DFT results

When a neutral Cu vacancy defect (Vac_Cu) (site 1 of 2) in CaMg6Cu6 intermetallic in C2/m, #12 (26-atom cell) is calculated with r2SCAN+D3(BJ), the DOS within ~0.4 eV of EF is 0.392 states/eV per atom.